{"compound": "Pb2HfNbO6", "space_group": "I4mm", "method": "HSE06", "remark": "doubtful: it includes the strain energy of another functional's geometry", "formation energy from the elements [eV atom⁻¹]": -2.22}
{"compound": "As2CuEu2Ni", "space_group": "No. 187", "method": "MACE-MPA-0 (machine-learned potential)", "average volume per atom [Å³/atom]": 20.9}
{"compound": "AlRu2Y3", "space_group": "No. 123", "system": "with the lattice vectors of Y3Ru2In", "method": "WC", "computed VBM–CBM gap [eV]": 0.00}
{"compound": "Ge2Si", "space_group": "No. 70", "method": "LDA", "average DOS within approximately ±0.2 eV of the Fermi level [states/eV per atom]": 0.441}